Calculated properties

Compound; Space group; Case; Theory; Remark; Result
Bi4V2O11; No. 2; Va_V defect; r2SCAN with HSE06 band edges; -; "(+1/0) defect level above the top of the valence band 0.81 eV; donor ionization energy (+1/0) 2.49 eV; acceptor ionization energy (0/-1) 1.32 eV; (0/-1) defect level below the bottom of the conduction band 1.98 eV; (-1/-2) defect level above the top of the valence band 1.39 eV; (-1/-2) defect level below the bottom of the conduction band 1.92 eV"
hexagonal germania; -; (Al_Ge + F_O) complex; HSE06 hybrid DFT; Al_Ge–F_O(-2) is lower with its parts further apart; "(0/-2) defect level above the top of the valence band 5.45 eV; (0/-2) defect level below the bottom of the conduction band 0.02 eV"
olivine-type Mg2SiSe4; -; Si_Se defect, on the 8d position, fractional coordinates 0.17, 0.52, 0.25; HSE06 hybrid DFT; further charges may be stable; "acceptor ionization energy (0/-1) 2.01 eV; (0/-1) defect level below the bottom of the conduction band 1.06 eV; (-1/-2) defect level above the top of the valence band 2.55 eV; (-1/-2) defect level below the bottom of the conduction band 0.52 eV"
baddeleyite-type hafnia; -; (F_O + N_O) complex; r2SCAN meta-GGA; -; "(+5/+3) defect level above the top of the valence band 0.23 eV; (+3/0) defect level above the top of the valence band 0.71 eV"
MgHg3S4; No. 215; F_S defect; HSE06 hybrid DFT; -; "(+1/0) defect level above the top of the valence band 1.37 eV; donor ionization energy (+1/0) 0.00 eV"
Zn3BeSe4; No. 215; Al_Be defect; HSE06 hybrid DFT; -; "(+1/0) defect level above the top of the valence band 2.96 eV; donor ionization energy (+1/0) 0.03 eV"
La2MoO6; I41/acd; interstitial H; r2SCAN with HSE06 band edges; -; "(+1/0) defect level above the top of the valence band 2.99 eV; donor ionization energy (+1/0) 1.01 eV"
YF3; P63/m; Hf on Y's site; HSE06 hybrid DFT; -; "(+1/0) defect level above the top of the valence band 8.38 eV; donor ionization energy (+1/0) 2.05 eV; (-2/-3) defect level above the top of the valence band 10.39 eV; (-2/-3) defect level below the bottom of the conduction band 0.04 eV"
Zr2Pt2GaBi; No. 122; N_Bi defect; r2SCAN with HSE06 band edges; -; "acceptor ionization energy (0/-1) 0.20 eV; (0/-1) defect level below the bottom of the conduction band 1.04 eV; (-1/-2) defect level above the top of the valence band 0.49 eV; (-1/-2) defect level below the bottom of the conduction band 0.75 eV; (-2/-3) defect level above the top of the valence band 0.95 eV; (-2/-3) defect level below the bottom of the conduction band 0.30 eV"
yttrium scandate (YScO3); No. 73; Sc_i defect; DD-RSH-CAM; further charges may be stable; "(+3/+2) defect level above the top of the valence band 5.30 eV; (+3/+2) defect level below the bottom of the conduction band 1.65 eV; (+2/+1) defect level above the top of the valence band 5.57 eV; (+2/+1) defect level below the bottom of the conduction band 1.37 eV; (+1/-1) defect level above the top of the valence band 6.01 eV; (+1/-1) defect level below the bottom of the conduction band 0.93 eV"
m-zirconium dioxide; -; (Ga_Zr + Ge_Zr) complex; HSE06 hybrid DFT; -; "acceptor ionization energy (0/-1) 0.87 eV; (0/-1) defect level below the bottom of the conduction band 4.33 eV; (-1/-3) defect level above the top of the valence band 3.88 eV; (-1/-3) defect level below the bottom of the conduction band 1.32 eV"
MgCuP; No. 62; Cu_i defect; HSE06 hybrid DFT; -; "(+1/0) defect level above the top of the valence band 0.49 eV; donor ionization energy (+1/0) 0.00 eV"